PBEsol gives MgYIr2Ga2 in P-3m1 (-2% biaxial strain in the (0001) plane) a calculated VBM–CBM gap of 0.00 eV.